Relaxed structures from a DFT study of these cases:
- an As vacancy with added H near the interface of Al2O3 on As-terminated GaAs(001)
- an As vacancy near the interface of Al2O3 on As-terminated GaAs(001)

They can include metastable forms and reference structures, such as a clean host or a free molecule. Learned potentials proposed many of the starting structures, and made any amorphous part.

A periodic cell (Al56As55Ga48H5O78, charge +1, net moment 1 μB), relaxed in HSE06:
242
Lattice="11.3358 0 0 0 11.3358 0 -0.0883 -0.3394 31.3893" pbc="T T T"
As 9.622 3.468 0.016
As 1.097 6.5 0.244
As 3.624 3.51 0.255
As 7.564 7.341 0.293
As 0.864 0.404 0.372
H 0.033 5.45 0.516
As 10.339 10.037 0.546
As 4.863 10.163 0.737
As 6.563 0.585 0.91
Ga 8.586 5.295 1.364
Ga 11.164 2.534 1.601
Ga 5.385 2.683 1.735
Ga 2.705 5.273 1.669
Ga 0.039 8.07 1.778
Ga 5.904 8.179 1.859
Ga 2.756 11.025 1.872
Ga 8.578 10.944 2.066
As 7.079 3.983 2.971
As 4.236 6.743 3.02
As 1.318 3.856 3.134
As 9.843 6.684 3.093
As 1.44 9.484 3.224
As 4.128 1.171 3.262
As 9.941 1.172 3.272
As 7.143 9.543 3.435
Ga 8.408 2.581 4.548
Ga 5.649 5.33 4.465
Ga 11.269 5.301 4.534
Ga 2.87 8.074 4.59
Ga 0.002 10.974 4.603
Ga 5.603 11.043 4.639
Ga 2.711 2.546 4.661
Ga 8.553 8.045 4.691
As 7.049 1.127 6.001
As 9.848 3.934 6.005
As 4.226 3.956 5.971
As 1.393 6.689 5.975
As 7.026 6.684 6.015
As 4.211 9.565 6.013
As 9.938 9.553 6.031
As 1.37 1.056 6.054
Ga 5.617 2.529 7.404
Ga 11.258 2.484 7.411
Ga 2.806 5.322 7.425
Ga 0.021 8.132 7.413
Ga 5.646 8.158 7.409
Ga 8.477 10.999 7.393
Ga 8.444 5.309 7.452
Ga 2.801 10.976 7.451
As 4.227 1.091 8.831
As 9.871 1.068 8.849
As 1.367 3.89 8.822
As 9.891 6.748 8.821
As 4.22 6.757 8.835
As 7.062 9.581 8.821
As 7.029 3.897 8.867
As 1.393 9.546 8.862
Ga 2.782 2.48 10.246
Ga 11.278 5.306 10.228
Ga 8.488 8.169 10.238
Ga 5.659 11.018 10.235
Ga 11.285 10.959 10.247
Ga 8.45 2.478 10.267
Ga 5.628 5.348 10.251
Ga 2.821 8.153 10.276
As 1.369 6.708 11.647
As 1.374 1.033 11.65
As 7.086 1.042 11.71
As 4.195 3.938 11.652
As 9.833 3.937 11.674
As 7.078 6.746 11.667
As 4.235 9.617 11.655
As 9.855 9.579 11.702
Ga 11.226 2.436 12.986
Ga 5.654 2.53 13.005
Ga 11.269 8.103 13.038
Ga 5.724 8.251 13.015
Ga 2.735 5.292 13.096
Ga 2.82 11.004 13.104
Ga 8.455 5.362 13.162
Ga 8.481 10.97 13.217
As 1.32 3.752 14.438
As 4.24 6.863 14.383
As 1.365 9.503 14.435
As 4.258 1.174 14.45
As 9.942 1.096 14.56
As 7.041 3.857 14.572
As 9.916 6.757 14.579
As 7.054 9.502 14.634
Ga 5.19 5.034 15.593
Ga 11.181 5.088 15.846
Ga 2.81 8.181 15.885
Ga 0.112 10.963 15.922
Ga 5.669 11.118 15.87
Ga 2.769 2.439 15.954
Ga 8.458 2.406 16.067
Ga 8.59 8.169 16.159
As 1.907 6.074 16.95
As 3.719 10.183 17.141
As 9.545 10.194 17.16
As 1.899 0.566 17.407
As 3.687 4.372 17.362
As 7.002 1.015 17.542
As 9.887 3.801 17.453
H 5.896 2.094 17.703
H 1.516 6.344 18.382
Al 8.569 5.357 18.709
H 7.065 6.469 18.651
Al 10.055 9.852 19.43
Al 4.277 10.216 19.499
O 9.69 6.174 19.75
Al 6.431 7.281 19.96
O 10.915 8.341 19.985
O 5.108 8.635 19.971
O 5.332 0.248 20.11
O 8.121 4.408 20.217
O 2.234 7.464 20.245
O 8.43 10.136 20.156
O 2.612 10.276 20.18
Al 7.291 0.125 20.329
O 2.737 1.978 20.279
Al 1.497 0.569 20.424
O 5.468 3.221 20.44
Al 1.209 9.072 20.416
O 0.099 10.655 20.42
O 5.112 6.207 20.539
O 8.258 1.622 20.555
Al 4.45 1.753 20.598
O 0.263 1.965 20.592
O 0.342 4.643 20.626
Al 3.932 7.53 20.724
Al 7.238 3.073 20.845
O 2.83 4.66 20.809
Al 1.547 5.899 20.83
O 7.782 7.767 20.906
Al 1.522 3.261 20.959
Al 9.878 4.79 20.957
Al 9.638 7.466 21.005
Al 4.565 4.638 21.186
Al 9.991 1.677 21.288
Al 7.912 9.276 21.941
O 9.677 3.284 22.057
O 9.778 6.074 22.219
O 9.649 8.938 22.195
O 1.086 9.054 22.187
O 7.237 10.948 22.151
O 1.774 0.621 22.292
O 4.406 1.685 22.365
Al 10.982 10.162 22.41
O 10.17 0.43 22.498
O 1.346 6.363 22.539
O 3.777 7.733 22.451
O 7.009 2.897 22.613
O 1.469 3.443 22.896
O 4.836 4.493 22.887
O 4.156 10.249 22.932
Al 3.402 0.384 23.041
Al 2.087 7.912 23.045
O 6.687 8.558 23.205
Al 4.942 8.826 23.303
Al 8.572 3.068 23.43
Al 5.451 2.59 23.475
Al 1.343 1.797 23.589
Al 1.311 5.055 23.739
Al 7.534 0.243 23.789
Al 9.546 5.938 23.947
O 8.659 1.559 24.248
O 11.25 10.376 24.203
O 6.027 0.941 24.385
O 8.488 4.516 24.371
O 2.739 1.128 24.507
O 8.754 7.403 24.469
Al 10.069 0.425 24.568
O -0.026 1.823 24.638
Al 4.605 5.043 24.62
O 2.769 5.598 24.607
O 8.685 10.423 24.569
O 11.107 5.367 24.683
O 2.067 8.492 24.69
Al 6.738 7.672 24.846
O 4.965 3.31 24.975
O 6.286 5.937 25.026
O 4.927 8.245 24.96
Al 9.12 8.893 25.358
Al 0.791 9.535 25.418
Al 7.497 4.894 25.847
Al 3.484 9.013 25.833
O 4.258 10.604 25.939
Al 5.616 0.371 26.018
Al 2.867 0.551 26.2
O 7.576 8.53 26.274
O 10.736 8.761 26.292
Al -0.006 1.989 26.427
Al 2.748 6.031 26.4
O 1.937 10.342 26.415
O 10.318 0.515 26.511
O 4.163 5.037 26.494
Al 10.832 5.127 26.532
O 8.988 5.621 26.601
Al 4.742 3.384 26.749
O 1.724 1.875 26.827
O 6.998 0.061 26.934
O 4.464 1.514 26.85
O 10.617 3.467 26.987
O 6.561 3.837 26.973
O 1.158 5.607 26.973
O 3.178 7.682 26.978
Al 7.717 8.405 28
Al 11.123 8.682 28.117
Al 10.339 0.309 28.282
O 3.772 3.156 28.425
Al 8.832 5.66 28.381
O 7.422 6.74 28.482
Al 6.95 0.135 28.649
Al 1.745 2.364 28.574
O 10.558 5.526 28.618
O 9.412 8.602 28.618
O 11.223 1.765 28.71
Al 6.818 3.577 28.746
O 1.05 7.622 28.685
O 0.203 10.337 28.665
Al 4.456 1.399 28.759
Al 2.969 7.711 28.77
O 8.483 4.036 28.882
Al 1.059 5.742 28.91
O 5.15 -0.239 28.994
O 6.244 1.933 28.992
O 8.812 0.011 29.113
O 2.674 0.891 29.072
Al 10.556 3.532 29.052
O 1.07 3.896 29.141
O 2.922 5.902 29.079
O 7.117 9.54 29.224
O 4.846 7.797 29.296
O 5.67 4.865 29.409
O 2.949 9.431 29.381
Al 3.914 4.493 29.638
Al 1.758 10.748 29.556
Al 6.113 6.578 29.741
Al 4.762 9.551 29.742
Al 8.804 9.727 29.961
H 6.851 0.417 30.844

A periodic cell (Al56As55Ga48H5O78, charge +1, net moment 1 μB), relaxed in HSE06:
242
Lattice="11.3358 0 0 0 11.3358 0 -0.0883 -0.3394 31.3893" pbc="T T T"
As 9.625 3.467 0.029
As 3.628 3.507 0.264
As 1.107 6.5 0.256
As 7.567 7.341 0.293
As 0.872 0.402 0.378
H 0.046 5.45 0.538
As 10.344 10.035 0.549
As 4.871 10.162 0.739
As 6.573 0.584 0.912
Ga 8.598 5.3 1.369
Ga 11.18 2.535 1.601
Ga 5.398 2.685 1.736
Ga 2.72 5.276 1.675
Ga 0.052 8.074 1.785
Ga 5.917 8.184 1.864
Ga 2.77 11.027 1.873
Ga 8.593 10.947 2.069
As 7.096 3.984 2.976
As 4.256 6.744 3.026
As 1.336 3.857 3.138
As 9.858 6.687 3.101
As 1.458 9.487 3.229
As 4.146 1.172 3.266
As 9.96 1.173 3.275
As 7.161 9.546 3.439
Ga 8.433 2.585 4.549
Ga 5.672 5.332 4.469
Ga 11.291 5.304 4.536
Ga 2.893 8.079 4.593
Ga 0.025 10.979 4.605
Ga 5.625 11.048 4.64
Ga 2.734 2.551 4.662
Ga 8.573 8.052 4.696
As 7.077 1.129 6.003
As 9.879 3.933 6.01
As 4.252 3.958 5.976
As 1.421 6.69 5.978
As 7.051 6.686 6.02
As 4.239 9.568 6.017
As 9.963 9.557 6.034
As 1.398 1.059 6.057
Ga 5.649 2.532 7.402
Ga 11.294 2.488 7.418
Ga 2.837 5.326 7.429
Ga 8.479 5.315 7.448
Ga 0.053 8.137 7.41
Ga 5.675 8.161 7.413
Ga 8.508 11.006 7.395
Ga 2.834 10.984 7.45
As 4.264 1.095 8.832
As 1.408 3.892 8.833
As 9.931 6.748 8.818
As 4.251 6.76 8.843
As 7.097 9.583 8.824
As 9.907 1.07 8.855
As 7.067 3.903 8.861
As 1.427 9.55 8.858
Ga -0.016 5.314 10.23
Ga 5.667 5.347 10.248
Ga 8.531 8.17 10.23
Ga -0.005 10.962 10.249
Ga 5.694 11.02 10.234
Ga 2.834 2.488 10.256
Ga 8.493 2.495 10.261
Ga 2.851 8.163 10.276
As 1.422 1.037 11.648
As 7.12 1.064 11.695
As 4.259 3.941 11.666
As 9.875 3.95 11.677
As 1.417 6.709 11.656
As 7.125 6.746 11.66
As 4.269 9.62 11.657
As 9.905 9.564 11.7
Ga 5.717 2.541 13.04
Ga 11.286 2.456 12.975
Ga 5.742 8.222 12.996
Ga 2.812 5.312 13.102
Ga -0.01 8.1 13.055
Ga 2.86 11.009 13.111
Ga 8.469 5.349 13.166
Ga 8.538 11.008 13.157
As 1.386 3.78 14.409
As 4.313 6.857 14.425
As 9.988 1.103 14.517
As 4.298 1.182 14.451
As 1.415 9.498 14.451
As 7.118 3.855 14.617
As 9.98 6.694 14.613
As 7.045 9.573 14.568
Ga 5.295 5.048 15.674
Ga 8.857 8.497 15.802
Ga 5.695 -0.171 15.917
Ga 2.81 2.467 15.939
Ga 11.277 5.018 15.928
Ga 2.88 8.197 15.912
Ga 0.171 11.018 15.889
Ga 8.586 2.411 16.102
As 1.984 6.077 16.966
As 3.741 10.214 17.168
As 9.578 10.291 17.169
As 1.914 0.617 17.387
As 3.74 4.356 17.381
As 7.042 1.071 17.548
As 10.193 3.563 17.515
H 5.952 2.167 17.671
H 6.561 7.404 18.24
H 1.602 6.349 18.398
Al 8.671 5.15 18.602
Al 10.001 9.84 19.455
Al 4.209 10.268 19.552
O 9.684 6.1 19.705
Al 6.337 7.457 19.792
O 10.857 8.326 19.955
O 5.298 0.297 20.116
O 4.999 8.76 20.126
O 8.365 10.124 20.115
O 8.197 4.288 20.183
O 2.524 10.312 20.18
O 2.701 1.975 20.294
O 2.188 7.474 20.265
Al 7.242 0.109 20.363
O 5.455 3.248 20.449
Al 1.147 9.065 20.42
O 0.031 10.647 20.431
Al 1.452 0.56 20.478
O 5.089 6.267 20.47
O 8.23 1.581 20.599
Al 4.419 1.796 20.612
O 0.235 1.95 20.637
O 0.334 4.625 20.642
Al 7.223 3.05 20.848
O 2.824 4.672 20.823
Al 1.525 5.893 20.844
Al 3.891 7.547 20.756
O 7.715 7.736 20.838
Al 9.556 7.408 20.934
Al 1.507 3.256 20.978
Al 9.863 4.75 20.954
Al 4.576 4.702 21.167
Al 9.963 1.654 21.327
Al 7.845 9.209 21.92
O 9.679 3.259 22.102
O 9.72 6.052 22.194
O 9.584 8.898 22.155
O 1.028 9.039 22.192
O 7.197 10.897 22.156
O 1.757 0.612 22.322
O 4.379 1.695 22.376
Al 10.904 10.112 22.427
O 10.127 0.392 22.526
O 3.724 7.701 22.487
O 6.991 2.895 22.619
O 1.299 6.354 22.55
O 1.457 3.435 22.914
O 4.832 4.53 22.877
O 4.121 10.236 22.945
Al 3.392 0.384 23.059
Al 2.035 7.903 23.058
O 6.648 8.514 23.198
Al 4.905 8.803 23.297
Al 8.55 3.055 23.448
Al 5.434 2.598 23.473
Al 1.328 1.792 23.609
Al 1.287 5.046 23.745
Al 7.505 0.217 23.787
Al 9.516 5.928 23.925
O 11.187 10.323 24.22
O 8.625 1.54 24.257
O 5.999 0.929 24.382
O 8.464 4.508 24.383
O 2.728 1.129 24.523
O 8.739 7.392 24.472
Al 10.035 0.403 24.574
O -0.048 1.792 24.646
Al 4.585 5.051 24.613
O 2.742 5.594 24.612
O 8.646 10.404 24.583
O 11.076 5.356 24.676
O 2.033 8.483 24.703
Al 6.711 7.665 24.85
O 4.941 3.317 24.968
O 6.264 5.935 25.042
O 4.903 8.245 24.966
Al 9.102 8.879 25.365
Al 0.759 9.519 25.436
Al 3.46 9.006 25.836
Al 7.478 4.894 25.855
Al 5.594 0.363 26.018
O 4.232 10.598 25.959
Al 2.846 0.544 26.211
O 7.556 8.514 26.282
O 10.711 8.743 26.317
Al -0.031 1.973 26.433
Al 2.722 6.026 26.402
O 1.906 10.34 26.42
O 10.291 0.501 26.525
O 4.138 5.034 26.497
Al 10.806 5.115 26.518
O 8.972 5.611 26.617
Al 4.721 3.383 26.744
O 1.7 1.867 26.834
O 6.975 0.053 26.938
O 4.448 1.513 26.851
O 10.601 3.459 26.991
O 6.54 3.832 26.976
O 1.127 5.605 26.975
O 3.154 7.677 26.985
Al 7.699 8.392 28.006
Al 11.1 8.67 28.135
Al 10.318 0.297 28.296
O 3.755 3.149 28.429
Al 8.817 5.646 28.395
O 7.406 6.727 28.492
Al 1.725 2.354 28.576
O 10.54 5.509 28.649
O 9.39 8.59 28.638
Al 6.932 0.128 28.652
O 11.201 1.757 28.72
Al 6.798 3.569 28.748
O 1.032 7.612 28.7
O 0.185 10.327 28.68
Al 4.442 1.394 28.757
Al 2.952 7.702 28.776
O 8.463 4.022 28.893
Al 1.039 5.731 28.909
O 5.134 -0.243 29.002
O 6.228 1.925 28.998
O 8.789 -0.004 29.127
O 2.659 0.884 29.072
Al 10.543 3.528 29.058
O 1.058 3.886 29.147
O 2.903 5.892 29.079
O 7.09 9.526 29.231
O 4.83 7.783 29.308
O 5.654 4.858 29.418
O 2.94 9.423 29.388
Al 3.897 4.486 29.637
Al 1.748 10.739 29.556
Al 6.1 6.568 29.749
Al 4.758 9.541 29.741
Al 8.778 9.711 29.976
H 6.857 0.416 30.846

A periodic cell (Al56As55Ga48H5O78), relaxed in HSE06:
242
Lattice="11.3358 0 0 0 11.3358 0 -0.0883 -0.3394 31.3893" pbc="T T T"
As 9.638 3.476 0.034
As 3.643 3.524 0.261
As 1.125 6.513 0.254
As 7.571 7.334 0.293
As 0.876 0.394 0.38
H 0.062 5.461 0.521
As 10.345 10.03 0.547
As 4.878 10.152 0.746
As 6.577 0.58 0.919
Ga 8.603 5.297 1.378
Ga 11.186 2.531 1.609
Ga 5.404 2.686 1.74
Ga 2.727 5.278 1.682
Ga 0.06 8.071 1.79
Ga 5.927 8.175 1.871
Ga 2.776 11.021 1.879
Ga 8.598 10.941 2.076
As 7.105 3.977 2.986
As 4.266 6.738 3.039
As 1.345 3.852 3.146
As 9.869 6.682 3.108
As 1.466 9.48 3.237
As 4.154 1.168 3.27
As 9.969 1.165 3.284
As 7.171 9.536 3.449
Ga 5.683 5.324 4.485
Ga 8.442 2.577 4.564
Ga 11.301 5.298 4.55
Ga 2.903 8.073 4.608
Ga 0.036 10.972 4.619
Ga 2.745 2.544 4.675
Ga 8.587 8.042 4.711
Ga 5.635 11.042 4.653
As 7.089 1.119 6.018
As 4.267 3.946 5.99
As 9.888 3.925 6.024
As 1.433 6.682 5.992
As 7.07 6.672 6.035
As 9.979 9.546 6.049
As 4.252 9.559 6.031
As 1.413 1.049 6.07
Ga 5.663 2.522 7.428
Ga 11.305 2.477 7.432
Ga 2.854 5.317 7.445
Ga 0.067 8.127 7.436
Ga 5.696 8.152 7.428
Ga 8.522 10.993 7.415
Ga 8.489 5.298 7.48
Ga 2.846 10.972 7.476
As 1.421 3.879 8.838
As 9.939 6.743 8.841
As 7.113 9.572 8.842
As 4.281 1.079 8.856
As 9.924 1.056 8.869
As 7.084 3.876 8.898
As 4.282 6.744 8.851
As 1.447 9.535 8.887
Ga -0.003 5.299 10.244
Ga 2.838 2.473 10.272
Ga 8.509 2.453 10.309
Ga 5.69 5.338 10.283
Ga 2.897 8.147 10.297
Ga 8.542 8.165 10.271
Ga 0 10.947 10.278
Ga 5.72 11.011 10.269
As 1.447 6.694 11.643
As 1.434 1.022 11.668
As 4.263 3.921 11.678
As 9.891 3.934 11.69
As 7.14 6.738 11.697
As 4.313 9.6 11.688
As 9.911 9.568 11.739
As 7.163 1 11.761
Ga 11.28 2.428 12.999
Ga 5.733 2.513 13.033
Ga 0.023 8.086 13.038
Ga 2.799 5.288 13.114
Ga 5.81 8.246 13.078
Ga 2.89 10.994 13.125
Ga 8.537 5.37 13.199
Ga 8.533 10.91 13.32
As 1.399 3.728 14.438
As 4.289 6.862 14.403
As 1.424 9.501 14.439
As 4.355 1.138 14.464
As 9.991 1.117 14.585
As 7.111 3.863 14.595
As 10.042 6.749 14.584
As 7.161 9.386 14.769
Ga 5.25 5.033 15.611
Ga 2.859 2.426 15.939
Ga 11.264 5.027 15.878
Ga 2.867 8.197 15.913
Ga 0.177 10.99 15.914
Ga 5.734 11.055 15.912
Ga 8.536 2.448 16.13
Ga 8.816 8.034 16.355
As 1.983 6.063 16.96
As 9.632 10.197 17.145
As 3.743 10.195 17.175
As 1.944 0.6 17.372
As 3.755 4.351 17.368
As 7.049 1.013 17.546
As 9.882 3.895 17.566
H 5.946 2.09 17.697
Al 8.852 6.08 18.02
H 1.61 6.333 18.399
H 7.125 6.144 18.589
Al 10.016 9.854 19.436
Al 4.189 10.283 19.567
O 9.502 6.193 19.691
O 10.927 8.322 19.962
O 5.269 0.345 20.076
O 8.355 10.124 20.11
Al 7.044 6.238 20.238
O 4.958 8.902 20.225
O 2.489 10.415 20.161
Al 7.218 0.147 20.27
O 2.653 2.026 20.302
O 2.304 7.508 20.263
Al 1.413 0.61 20.441
Al 1.218 9.092 20.409
O 0.008 10.675 20.448
O 8.169 1.689 20.527
O 5.391 3.224 20.481
Al 4.364 1.78 20.618
O 0.187 2.004 20.571
O 0.291 4.726 20.585
O 5.238 6.136 20.566
O 7.79 4.685 20.735
Al 4.097 7.531 20.701
O 2.788 4.694 20.799
Al 1.542 5.965 20.814
Al 7.132 3.102 20.95
Al 1.442 3.32 20.931
Al 9.776 4.833 20.88
O 7.801 7.647 20.939
Al 9.648 7.495 21.008
Al 4.507 4.645 21.217
Al 9.917 1.7 21.26
Al 7.82 9.24 21.818
O 9.599 3.309 22.006
O 9.595 8.985 22.138
O 7.185 10.948 22.102
O 9.834 6.099 22.178
O 1.061 9.08 22.174
O 1.68 0.643 22.306
O 4.337 1.621 22.385
Al 10.934 10.198 22.369
O 10.098 0.467 22.489
O 1.335 6.4 22.531
O 3.803 7.629 22.455
O 6.94 2.798 22.689
O 1.409 3.474 22.873
O 4.774 4.449 22.908
Al 3.296 0.348 23.049
Al 2.116 7.949 22.993
O 3.935 10.156 23.077
O 6.664 8.573 23.178
Al 4.915 8.801 23.237
Al 8.531 3.065 23.422
Al 5.384 2.501 23.518
Al 1.298 1.839 23.587
Al 7.505 0.232 23.742
Al 1.289 5.088 23.71
Al 9.54 5.944 23.893
O 11.204 10.387 24.174
O 8.616 1.564 24.262
O 8.476 4.529 24.343
O 5.983 0.871 24.394
O 8.741 7.397 24.435
O 2.686 1.147 24.513
Al 10.026 0.434 24.556
O -0.07 1.844 24.634
Al 4.576 5.017 24.617
O 2.741 5.565 24.614
O 8.653 10.434 24.566
O 11.085 5.374 24.664
O 2.037 8.468 24.67
Al 6.707 7.677 24.811
O 4.922 8.248 24.929
O 4.934 3.282 24.995
O 6.265 5.932 25.009
Al 9.097 8.894 25.317
Al 0.764 9.528 25.366
Al 7.486 4.904 25.825
Al 3.473 8.992 25.776
Al 5.59 0.329 26.036
O 4.214 10.585 25.998
Al 2.829 0.54 26.198
O 7.564 8.516 26.25
O 10.713 8.763 26.262
Al -0.03 1.995 26.414
Al 2.727 6.024 26.386
O 1.871 10.354 26.384
O 10.289 0.532 26.521
O 4.146 5.031 26.499
Al 10.814 5.124 26.494
O 8.98 5.614 26.6
O 1.694 1.873 26.839
Al 4.728 3.377 26.757
O 4.448 1.501 26.86
O 6.972 0.032 26.957
O 10.61 3.475 26.997
O 6.556 3.846 26.965
O 1.13 5.612 26.968
O 3.165 7.68 26.955
Al 7.713 8.413 27.976
Al 11.117 8.697 28.079
Al 10.324 0.319 28.286
O 3.772 3.156 28.432
Al 8.825 5.658 28.377
O 7.423 6.749 28.481
Al 1.71 2.356 28.581
O 9.409 8.612 28.599
Al 6.939 0.134 28.667
O 11.2 1.773 28.742
Al 6.81 3.581 28.735
O 10.543 5.525 28.653
O 1.036 7.631 28.668
Al 2.958 7.715 28.745
O 0.189 10.345 28.666
Al 4.443 1.399 28.757
O 8.474 4.036 28.892
Al 1.044 5.747 28.892
O 5.142 -0.231 29.031
O 6.238 1.937 28.992
O 8.802 0.013 29.128
O 2.657 0.895 29.079
Al 10.547 3.549 29.058
O 1.065 3.902 29.145
O 2.908 5.907 29.066
O 7.113 9.53 29.225
O 4.838 7.795 29.293
O 5.665 4.874 29.403
O 2.94 9.43 29.378
Al 3.907 4.502 29.627
Al 1.747 10.745 29.551
Al 6.113 6.585 29.734
Al 4.751 9.546 29.745
Al 8.804 9.718 29.951
H 6.873 0.406 30.855

A periodic cell (Al56As55Ga48H5O78, charge -1, net moment 1 μB), relaxed in HSE06:
242
Lattice="11.3358 0 0 0 11.3358 0 -0.0883 -0.3394 31.3893" pbc="T T T"
As 9.636 3.464 0.045
As 3.643 3.534 0.261
As 1.137 6.519 0.273
As 7.548 7.306 0.309
As 0.868 0.375 0.389
H 0.07 5.462 0.507
As 10.331 10.012 0.549
As 4.867 10.128 0.743
As 6.563 0.56 0.932
Ga 8.587 5.271 1.394
Ga 11.173 2.511 1.628
Ga 2.715 5.263 1.707
Ga 5.388 2.67 1.751
Ga 0.049 8.046 1.815
Ga 5.908 8.147 1.887
Ga 2.766 10.992 1.89
Ga 8.585 10.917 2.09
As 7.096 3.944 3.01
As 4.255 6.71 3.076
As 9.854 6.654 3.129
As 1.338 3.825 3.171
As 4.144 1.139 3.283
As 9.959 1.136 3.306
As 1.455 9.457 3.26
As 7.159 9.507 3.465
Ga 5.675 5.286 4.518
Ga 8.429 2.541 4.597
Ga 11.287 5.268 4.58
Ga 2.883 8.043 4.643
Ga 2.736 2.506 4.701
Ga 8.571 8.009 4.737
Ga 0.024 10.941 4.651
Ga 5.622 11.008 4.679
As 4.265 3.897 6.023
As 1.415 6.648 6.032
As 1.407 1.009 6.103
As 7.078 1.079 6.053
As 9.878 3.889 6.057
As 7.064 6.631 6.068
As 4.24 9.523 6.064
As 9.969 9.506 6.079
Ga 11.298 2.436 7.469
Ga 5.655 2.471 7.484
Ga 2.843 5.268 7.474
Ga 8.481 5.257 7.529
Ga 0.046 8.091 7.493
Ga 5.681 8.103 7.463
Ga 2.834 10.928 7.524
Ga 8.51 10.947 7.455
As 4.272 1.022 8.914
As 9.92 1.008 8.901
As 1.422 3.829 8.874
As 7.081 3.829 8.95
As 4.269 6.686 8.882
As 9.925 6.696 8.903
As 1.435 9.495 8.943
As 7.103 9.516 8.875
Ga 2.829 2.424 10.335
Ga 0.011 5.251 10.293
Ga 5.667 5.28 10.337
Ga 2.881 8.074 10.342
Ga 8.506 8.112 10.341
Ga -0.01 10.917 10.346
Ga 5.707 10.928 10.326
Ga 8.52 2.4 10.36
As 1.425 0.99 11.749
As 4.242 3.872 11.747
As 9.926 3.873 11.732
As 1.455 6.628 11.715
As 4.303 9.495 11.742
As 7.161 0.934 11.783
As 7.09 6.682 11.765
As 9.904 9.512 11.783
Ga -0.006 2.439 13.133
Ga 5.729 2.435 13.063
Ga 0.012 8.027 13.097
Ga 2.798 5.234 13.239
Ga 8.55 5.312 13.204
Ga 5.717 8.115 13.218
Ga 2.873 10.893 13.158
Ga 8.526 10.859 13.359
As 4.355 1.016 14.457
As 1.433 9.412 14.498
As 9.995 1.068 14.621
As 1.43 3.733 14.641
As 7.159 3.782 14.562
As 4.222 6.739 14.648
As 10.027 6.668 14.604
As 7.136 9.329 14.794
Ga 5.315 4.849 15.692
Ga 0.173 10.927 15.931
Ga 2.952 2.306 15.995
Ga 5.701 10.966 15.962
Ga -0.03 5.099 16.071
Ga 2.668 8.036 16.135
Ga 8.536 2.397 16.152
Ga 8.774 7.99 16.328
As 9.612 10.143 17.144
As 3.715 10.101 17.223
As 1.928 0.526 17.396
As 7.051 0.949 17.545
As 4.182 3.832 17.488
As 9.801 3.866 17.622
As 1.352 6.489 17.594
H 5.945 2.05 17.691
H 0.256 7.542 17.725
Al 8.817 6.077 18.008
H 7.098 6.18 18.585
Al 10.023 9.866 19.439
Al 4.211 10.314 19.596
O 9.472 6.243 19.671
O 10.937 8.354 20.005
O 5.277 0.393 20.065
O 8.369 10.153 20.118
Al 7.218 0.174 20.248
Al 7.052 6.269 20.232
O 2.521 10.479 20.202
O 2.648 2.067 20.283
O 2.375 7.642 20.27
O 5.017 8.986 20.334
Al 1.417 0.654 20.413
Al 1.248 9.146 20.415
O 0.019 10.705 20.427
O 8.162 1.718 20.518
O 0.183 2.031 20.545
O 5.393 3.261 20.492
O 0.265 4.739 20.529
Al 1.531 6.029 20.51
Al 4.359 1.823 20.589
O 5.242 6.18 20.552
O 2.778 4.737 20.698
O 7.787 4.715 20.728
Al 4.134 7.593 20.723
Al 9.774 4.853 20.827
Al 7.129 3.133 20.94
Al 1.434 3.372 20.878
O 7.794 7.678 20.949
Al 9.645 7.524 21.007
Al 9.915 1.733 21.237
Al 4.48 4.689 21.172
Al 7.814 9.273 21.813
O 9.594 3.335 21.993
O 9.82 6.113 22.144
O 7.177 10.979 22.093
O 9.588 9.012 22.151
O 1.068 9.129 22.178
O 1.666 0.676 22.289
Al 10.933 10.225 22.349
O 4.331 1.637 22.361
O 1.34 6.416 22.357
O 10.094 0.496 22.471
O 3.827 7.647 22.475
O 6.933 2.834 22.683
O 1.411 3.502 22.813
O 4.737 4.48 22.871
Al 2.107 7.931 22.926
Al 3.278 0.375 23.02
O 3.915 10.187 23.145
O 6.665 8.616 23.192
Al 4.914 8.84 23.237
Al 8.528 3.093 23.403
Al 1.297 1.884 23.549
Al 5.371 2.525 23.491
Al 1.281 5.142 23.565
Al 7.5 0.263 23.727
Al 9.527 5.971 23.847
O 8.614 1.595 24.249
O 11.19 10.413 24.158
O 8.477 4.556 24.336
O 5.981 0.903 24.385
O 8.739 7.412 24.427
Al 10.024 0.463 24.523
O 2.683 1.19 24.49
O 2.703 5.608 24.541
O -0.068 1.876 24.605
Al 4.545 5.046 24.572
O 11.09 5.402 24.584
O 2.015 8.435 24.627
O 8.645 10.467 24.56
Al 6.69 7.708 24.809
O 4.918 8.282 24.934
O 4.93 3.319 24.966
O 6.255 5.96 24.997
Al 9.092 8.919 25.291
Al 0.759 9.517 25.308
Al 3.447 9.03 25.741
Al 7.482 4.939 25.808
Al 5.59 0.359 26.023
O 4.216 10.613 26.013
Al 2.827 0.554 26.16
O 7.568 8.535 26.245
O 10.711 8.782 26.237
Al 2.677 6.072 26.306
O 1.881 10.346 26.313
Al -0.024 2.022 26.378
O 4.084 5.055 26.449
Al 10.816 5.127 26.388
O 10.291 0.57 26.506
O 9.003 5.627 26.596
Al 4.707 3.416 26.726
O 4.448 1.537 26.843
O 1.69 1.868 26.83
O 6.537 3.89 26.95
O 1.089 5.661 26.938
O 3.138 7.705 26.924
O 6.969 0.063 26.951
O 10.634 3.506 26.965
Al 7.725 8.428 27.969
Al 11.123 8.728 28.048
Al 10.329 0.358 28.267
O 3.763 3.181 28.417
Al 8.843 5.659 28.375
O 7.443 6.762 28.483
Al 1.71 2.373 28.565
O 9.421 8.643 28.584
O 0.198 10.378 28.64
Al 6.939 0.158 28.659
Al 4.442 1.42 28.735
O 11.199 1.808 28.747
Al 6.798 3.603 28.714
O 10.537 5.523 28.747
O 1.027 7.653 28.655
Al 2.952 7.731 28.714
O 8.466 4.038 28.878
Al 1.031 5.77 28.865
O 5.144 -0.211 29.033
O 6.233 1.958 28.983
O 8.809 0.045 29.115
O 2.657 0.915 29.079
Al 10.561 3.581 29.077
O 1.083 3.925 29.129
O 2.895 5.933 29.063
O 7.129 9.55 29.217
O 4.845 7.815 29.266
O 5.65 4.895 29.384
O 2.937 9.447 29.359
Al 1.747 10.764 29.547
Al 3.89 4.524 29.616
Al 6.114 6.599 29.72
Al 4.744 9.561 29.73
Al 8.821 9.753 29.929
H 6.871 0.381 30.869
